Simulation summary

Formula  Space group  System  Theory  Remark  Result  expt.
NiBaF4  Cmc2_1  -  PBE  -  maximum spin magnetic moment on a single atom 1.702 Bohr magnetons  ordered moment 2 μB (for Ni, approximate, moments along b)
Eu3Zn6Ge2  Im-3m  -  PBE+U  -  maximum spin magnetic moment on a single atom 6.770 Bohr magnetons  -
SnMn2S4  Cmmm  -1.2% biaxial strain in the (001) plane  PBEsol  -  maximum spin magnetic moment on a single atom 4.035 Bohr magnetons; strain energy 2.108 meV atom⁻¹; average in-plane stress (tensile positive) -1.364 GPa  -
LaSc2RuO6  R3  +4.5% shear strain between [0001] and [1-100]  PBEsol  -  maximum spin magnetic moment on a single atom 0.584 Bohr magnetons; strain energy 3.433 meV atom⁻¹; shear stress σs 2.047 GPa  -
perovskite NiKF3  -  -3% biaxial strain in the (001) plane  vdW-DF-cx  -  maximum spin magnetic moment on a single atom 1.522 Bohr magnetons  unstrained NiKF3 (cubic, Pm-3m): ordered moment 2.2 μB (for Ni, 4.2 K)
FeMg3Sr4F16  Cm  -  PBE+U  -  maximum spin magnetic moment on a single atom 3.780 Bohr magnetons  -
CrPSe4  -  nanosheet, +6% biaxial strain in its plane  PBE  -  maximum spin magnetic moment on a single atom 2.757 Bohr magnetons  -
Cr3BTeO9  P6_3  -  PBE+U  -  maximum spin magnetic moment on a single atom 2.960 Bohr magnetons  -
CrWO6  P4/mmm  -  WC  doubtful  maximum spin magnetic moment on a single atom 0.107 Bohr magnetons  -
FeKBr4  P4/mmm  -  r²SCAN  -  maximum spin magnetic moment on a single atom 3.782 Bohr magnetons  -
FeLi2P2S6  P312  -  PBEsol+U  -  maximum spin magnetic moment on a single atom 3.676 Bohr magnetons  -
CrYNaO4  Pbcm  -  PBE+U  -  maximum spin magnetic moment on a single atom 2.090 Bohr magnetons  -